compound & space group & functional & result \\
\hline
Cd2SrBr6 & Pbcn & r2SCAN meta-GGA & energy separation to the next band at the valence band maximum 0.01 eV; minimum CB to CB+1 separation ΔE_min around the CBM 0.33 eV; smallest separation ΔE_min to the next band for near-edge hole states 0.00 eV; magnitude of the exchange splitting of the conduction band edge 0.00 eV; absolute VBM offset between spin channels 0.00 eV \\
TlGaF6 & Pmmm & r2SCAN meta-GGA & energy separation to the next band at the valence band maximum 0.21 eV; minimum CB to CB+1 separation ΔE_min around the CBM 3.86 eV; smallest separation ΔE_min to the next band for near-edge hole states 0.11 eV \\